Simulation summary

PBEsol run on Fe2Co3Al (space group P-3m1) finished: magnetic moment = 1.61 μB per atom
r2SCAN run on FeCo₄Ga (space group No. 156) finished: shear modulus = 95 GPa, Young's modulus = 244 GPa